First-principles data

Within a learned potential, quasi-harmonic to first order, on a structure that the potential relaxed and DFT didn't, La$_2$InGa$_2$ intermetallic [Cmmm, #65] is found to have an orientationally averaged coefficient of linear thermal expansion α at 300 K from a machine-learned interatomic potential of 14.2 ppm/°C, a thermodynamic Grüneisen parameter at 300 K computed with a machine-learned interatomic potential of 1.53, a (∂P/∂T)_V at 300 K from a machine-learned interatomic potential of 2.36 MPa/K, a MLIP-predicted coefficient of thermal expansion α$_a$ at 300 K of 10.7 ppm/°C, a MLIP-predicted axial thermal expansion coefficient α$_b$ at 300 K of 23.7 ppm/°C and a MLIP-predicted c-axis CTE at 300 K of 8.3 ppm/°C.
Within a learned potential, quasi-harmonic to first order, on a structure that the potential relaxed and DFT didn't, YCo2Si2 [I4/mmm] is found to have an orientationally averaged coefficient of linear thermal expansion α at 300 K from a machine-learned interatomic potential of 8.4 ppm/°C, a mean linear thermal expansion coefficient from 300 to 1000 K predicted by a machine-learning potential of 9.3 ppm/°C, a thermodynamic Grüneisen parameter at 300 K computed with a machine-learned interatomic potential of 1.51, a (∂P/∂T)_V at 300 K from a machine-learned interatomic potential of 3.74 MPa/K, a MLIP-predicted coefficient of thermal expansion α$_a$ at 300 K of 9.0 ppm/°C and a MLIP-predicted axial thermal expansion coefficient α$_b$ at 300 K of 9.0 ppm/°C.